Computed values

crystal	system	method	triplet energy relative to the singlet (without ZPE) [eV]
gaseous AlMe2(AsH3)⁻	singlet, in loosely held pieces, anion of: (arsine)dimethylaluminium	ωB97M-V//ωB97X-D3(BJ)	0.39